Task: estimate the PET-OMat-S (machine-learned potential) result for the Ru-Cu-Ag compound RuCuAg in I4mm, no. 107 (+1.5% biaxial strain in the (110) plane, other dimensions held).
Answer: strain-induced change in total energy 6.083 meV/atom and avg. in-plane stress (+ = tension) 4.273 GPa

Q: What does GW (G0W0@PBE) give for α-cristobalite-like carbon dioxide in P4_12_12, no. 92 (-3.6% biaxial strain in the (001) plane)?
A: The computed direct band gap is 9.894 eV.

Q: What does HSE06@PBE give for ordered Ge0.5Si0.5O2 in Cmmm, no. 65 (+1.5% shear strain between [010] and [100])?
A: The computed direct band gap is 4.634 eV.

Task: estimate the PET-OMat-S (machine-learned potential) result for the Th-Rh compound ThRh2 in P6_3/mmc, no. 194 (at 1.5 GPa).
Answer: frequency of the lowest Γ-point optical mode (negative values denote imaginary frequencies) 65.82 1/cm

Q: What does r2SCAN meta-GGA give for the La-Ni-In compound La2Ni2In in P4/mbm, no. 127?
A: The D(E) averaged from about 0.2 eV below to about 0.2 eV above EF is 0.658 states/eV per atom.

Q: What does DFT (PBEsol) give for the Ir-Co-Cu-Al compound IrCo2Cu2Al10 in P4mm, no. 99 (+2% biaxial strain in the (001) plane)?
A: The volume is 16.0 Å^3/atom.

Q: What does HSE06 hybrid DFT give for potassium bromide in Pm-3m, no. 221?
A: The computed energy band gap is 5.17 eV.
Experimentally, KBr (phase not stated) has a band gap of 7.4 eV (single crystal, direct).

Q: What does r2SCAN meta-GGA give for ordered Al0.5In0.5N in P-4m2, no. 115 (on the lattice of AlGaN2)?
A: The computed direct band gap is 2.164 eV.
Measurements on Al0.5In0.5N (alloy, wurtzite, P63mc) find an optical gap of 2.56 eV (film, sputtered on sapphire, degenerate n-type 10^20-10^21 cm-3, Burstein-Moss shifted).

Q: What does DFT (PBEsol) give for LiBiHfSnO6 in F-43m, no. 216 (at 9 GPa)?
A: The volume is 12.5 Å^3/atom.

Q: What does DFT (PBEsol) give for Ba8As4OH2 in I4/mmm, no. 139 (on the lattice of Ba8Sb4OH2)?
A: The average distance from each atom to its closest neighbor is 2.913 angstrom and the average first-shell bond length around the As site is 3.699 angstrom.

Q: What does HSE06@PBE give for wurtzite zinc oxide in P6_3mc, no. 186 (+2% uniaxial strain along [1-100], other dimensions held)?
A: The computed direct band gap is 2.615 eV.
In the lab, unstrained ZnO (hexagonal, P63mc) shows a band gap of 3.3 eV.

Task: estimate the r2SCAN meta-GGA result for gallium bismuthide in P6_3/mmc, no. 194.
Answer: D(E) averaged from about 0.2 eV below to about 0.2 eV above EF 0.579 states/eV per atom